First-principles data

With r2SCAN, we obtain for a neutral Al-on-Pt antisite in CaPtPdAl2 (space group P4/nmm) (40-atom cell) a density of electronic states g(E) within roughly 0.4 eV on either side of the Fermi level of 0.447 states/eV per atom.
Calculations on the (101̄0) Zr₂Co₃Al surface (space group P6₃/mmc, no. 194) (thickness t = 4.4 Å) with r²SCAN+rVV10 yield a γ_surf of 2.5 J/m^2.
Calculations on an atomically thin sheet of ordered BiSbTe₁.₅Se₁.₅ with PBEsol (remark: doubtful) yield an orientationally averaged effective hole mass (harmonic average) of 0.276 m_e.
Calculations on a selenium atom occupying a tellurium lattice site (Se_Te) in MgY₂Te₄ (space group I4₁/amd, no. 141) (substitution level 1/16) with PBEsol yield a substitution energy of -0.7 eV.
With TASK, we obtain for MgMnC₂O₆ (space group R3̄, no. 148) a largest local spin magnetic moment μ_spin of 4.672 Bohr magnetons.
With HSE06+D3, we obtain for Sb₂AsSe₂ (space group C2/m, no. 12) a cell length a of 11.01 angstrom, a b of 4.018 angstrom, a cell parameter along the c axis of 12.90 angstrom, a ρ of 6.091 g cm⁻³, an average nearest-neighbor distance ⟨dNN⟩ of 2.557 angstrom and a lattice angle β of the conventional cell of 114.4 deg.
Calculations on V₃Mo₂Pd (space group P4/mmm, no. 123) with r2SCAN yield a density of electronic states g(E) within roughly 0.2 eV on either side of the Fermi level of 0.983 states/eV per atom.
Calculations on a neutral Sn vacancy (site 3 of 3) in HfSn3O8 (space group Cm) (36-atom cell) with r²SCAN+D3(BJ)-ATM yield a calculated gap between the highest occupied and lowest unoccupied levels of 0.453 eV.
Calculations on the (112̄0) Ca₂LaAg₂Ge₂ surface (space group R3̄m, no. 166) (thickness t = 4.6 Å) with PBEsol yield a work function Φ of 3.1 eV.
With vdW-DF3-opt2, we obtain for TiCuGeSi (space group P4/nmm, no. 129) a density of electronic states g(E) within roughly 0.2 eV on either side of the Fermi level of 0.516 states/eV per atom.
Calculations on a tantalum atom occupying a tungsten lattice site (Ta_W) in WCo₅ (space group P6̄2m, no. 189) (substitution level 1/6) with PBEsol yield a density of electronic states g(E) within roughly 0.4 eV on either side of the Fermi level of 1.186 states/eV per atom, a spin polarization around the Fermi energy of -16.54 %, a total spin moment ms of the cell of 22.21 Bohr magnetons and a largest local spin magnetic moment μ_spin of 0.885 Bohr magnetons.
Calculations on BaSr₂Te₃ (space group C2/c, no. 15) with PBEsol yield a bulk modulus K of 34 GPa.